Simulation summary

## clean amorphous HfO2 surface, recoil ejection of O from the surface, O sitting 2.20 Å below the top atom, 4-fold coordinated to substrate Hf, kicked straight out along the normal, lateral cell area 1.19 nm², 0 K
r2SCAN+rVV10 on r2SCAN geometries results
remark: not checked against measurements; a learned potential made the glass
frozen-atom removal energy (to take neutral O far away with every atom frozen): 9.54 eV

## V_O near the interface of orthorhombic HfO2 with its (100) face on amorphous Al2O3, layer: amorphous Al2O3, distance from interface 1: 1.3 Å, bonded atoms: 3 Al
r2SCAN meta-GGA results
remark: one site in one model; a metastable level in HSE06; includes a wider rearrangement of the stack; not converged with the cell's size; a lower structure may be missing; the same calculation in HSE06 missed its lab check
transition level above valence band of orthorhombic HfO2 (+2/+1): 3.62 eV

## zinc-blende BN, magnesium-silicon pair (MgB–SiB), charge +1, spin 1/2, about Cs symmetry, nucleus: Mg with 4 N at 1.82 to 1.85 Å, part of the defect, 1.84 Å from the atom with the most spin
HSE06 hybrid DFT results
quadrupole coupling eQVzz/h of ²⁵Mg: 13.1 MHz
field-gradient asymmetry η: 0.59
net spin on the atom (in its Voronoi cell): 0.031 electrons
net s spin on the atom (in its PAW sphere): -0.001 electrons
net p spin on the atom (in its PAW sphere): 0.019 electrons
net d spin on the atom (in its PAW sphere): 0.010 electrons

## Ge(111), with one F on each top Ge atom, etch step (*Ge)2GeF2 + Br2(g) → (*Ge)GeBrF2 + *GeBr (Br2 breaking the Ge-Ge back bond; once the site has reacted with 1 F2), 1.25 nm² cell
RPBE//r2SCAN+rVV10 results
remark: not checked against measurements; a ligand bridges two atoms, which the equation doesn't show; an adsorbed atom starts beneath the surface; other bonds change too
reaction energy (from the separated reactants to the product): -0.55 eV

## Be-doped polar orthorhombic HfO2 (Pca2₁) with Be on 3.12% of cation sites and charge-compensating vacancies on 1.56% of O sites, (111) film, 0% biaxial strain, Hf31BeO63 SQS cell, homogeneous polarization switching with polar and spacer layers interchanged
r2SCAN meta-GGA results
remark: not checked against measurements
energy of the reversed state relative to the start, with the dopants left in place: -2.3 meV per formula unit
spontaneous polarization (half the charge switched along c): 45.8 μC/cm²

## oxygen vacancy (V_O) in the vicinity of the Al2O3/Al0.25Ga0.75N(0001) interface, 4.8 Å into the amorphous Al2O3 from interface 1, the Ga face, (0001), of Al0.25Ga0.75N against Al2O3, total charge 0, reaction: the O vacancy + H2 → 2 H on its cations
RPBE results
remark: one path at one site in one model; the products have a lower arrangement; not checked against measurements
reverse barrier: 1.86 eV
reaction energy (final less initial state): -1.08 eV

## C2H6 adsorbed on amorphous Al2O3 with 7.2 F per nm², coverage 0.90 per nm², intact
r2SCAN+rVV10 results
remark: one small patch, and a learned potential made the glass; the surface is metastable, as it has a lower form
shortest nonbonded distance from adsorbate H to surface Al: 2.24 Å
largest change in C-H bond length on adsorption: 0.012 Å
largest change in C-C bond length on adsorption: 0.000 Å

## GaN (P6_3mc), substitutional Ge on the Ga site at a perfect basal ⟨a⟩ screw dislocation, Burgers vector 1/3⟨11-20⟩, line along ⟨11-20⟩, core structure: shuffle set, in the middle of a six-membered ring, one defect per 12.7 Å of line
HSE06 on r2SCAN geometries results
remark: not checked against measurements
most stable charge state (at the core, Fermi level at mid-gap): 1 e
most stable charge state (in the bulk, Fermi level at mid-gap): 1 e
transition level above the bulk valence band (+1/-1, at the core): 2.65 eV

## amorphous InGaZnO4 quenched at 270 K/ps, O atom (bonded to 2 In and 1 Ga; 3.28 Å from the defect) at an O vacancy with one H 4.0 Å away (charge -1; as H on metal; the missing O was bonded to 2 In and 1 Ga; the metals nearest to the vacant site are Zn at 1.7 Å, In at 2.0 Å, In at 2.5 Å, Zn at 3.0 Å and Ga at 3.5 Å)
LAK on r2SCAN geometries results
remark: such values missed their lab check; a learned potential made the glass; it may ionize in a larger cell; metals trap two of the electrons, and in HSE06 such forms are almost never as stable as charge +1
quadrupole coupling C_Q of ¹⁷O: 5.21 MHz

## α-AlF3(01-12) at its fivefold-coordinated site, ligand transfer F* + Ga(NMe2)3 → NMe2* + GaF(NMe2)2, which hands NMe2 to a top Al atom (originally bonded to 5 F), 1.92 nm² surface cell
RPBE//r2SCAN+rVV10 results
remark: r2SCAN+rVV10 missed its lab check on barriers; a higher saddle may lie on the way; a lower path may exist; other bonds change too; the saddle may be that of another motion
overall barrier (largest rise from any state to a later one, desorption included): 1.51 eV

## gaseous SiHBr3, name: tribromosilane
binary-encounter-Bethe (BEB) theory on G0W0 levels//ωB97X-D3(BJ) results
remark: not checked against measurements
total electron-impact ionization cross section at 100 eV: 14.7 Å²
total electron-impact ionization cross section at 200 eV: 10.9 Å²
total electron-impact ionization cross section at 500 eV: 6.04 Å²
total electron-impact ionization cross section at 1000 eV: 3.57 Å²

## amorphous mixed oxide of indium, gallium and zinc in the atomic proportions 4:1:1, Zn atom (bonded to 5 O; 3.54 Å from the defect) at interstitial H (charge -1; as a hydroxyl; nearest metals In at 2.6 Å, In at 2.7 Å, In at 2.7 Å, In at 2.7 Å and In at 2.7 Å)
HSE06 on r2SCAN geometries results
remark: such values missed their lab check; a learned potential made the glass; the structure isn't a minimum in HSE06; it may ionize in a larger cell; metals trap two of the electrons, and in HSE06 such forms are almost never as stable as charge +1
quadrupole coupling C_Q of ⁶⁷Zn: -19.5 MHz

## amorphous InGaZn4O7 with an amorphous HfO2 overlayer, O atom (bonded to 1 Ga at 1.84 Å and 3 Zn at 2.01 to 2.13 Å; 3.0 Å from the defect's centre; 4.0 Å into the amorphous InGaZn4O7 from the interface) at an O vacancy with added 2 F (charge 0; 1.3 Å into the amorphous InGaZn4O7 from the interface) in a stack
r2SCAN ΔSCF on HSE06 geometries results
remark: atoms' shifts narrowly missed their lab check; one small model of the interface
core-level O 1s binding-energy shift (relative to the same atom without the defect): -0.37 eV

## α-cristobalite SiO2(101) surface with 4.9 single silanol groups per nm², band of the O-H stretch of OH bonded to Si (one mode per cell) at the reacting site after the step O-Ru(C5H5)* + H2O → O-Ru(OH)* + CpH (earlier: RuCp2 binds at O-H and loses Cp as CpH), cell area 1.6 nm²
DFT (PBEsol) results
remark: such values missed their lab check in r2SCAN+rVV10; the product may have lower forms
harmonic wavenumber: 3702 cm-1

## polar orthorhombic (Pca21) Hf0.75Zr0.25O2 with Si on 6.25% of the cation sites, stress-free, one quasi-random Hf23Zr7Si2O64 cell, uniform polarization reversal with oxygen crossing the cation planes, through Pbcm
r2SCAN+rVV10 results
volume per cation site (at the transition state): 32.59 Å³
computed band gap (at the transition state): 4.60 eV

## InAs (F-43m), under uniaxial strain perpendicular to (111), in-plane lattice parameters fixed
r2SCAN meta-GGA results
true tensile stress (at 1.2% tensile strain): 1.27 GPa
true tensile stress (at 3% tensile strain): 3.09 GPa
true tensile stress (at 6% tensile strain): 5.72 GPa
true tensile stress (at 9% tensile strain): 7.85 GPa
true tensile stress (at 12% tensile strain): 9.35 GPa
true tensile stress (at 15% tensile strain): 9.99 GPa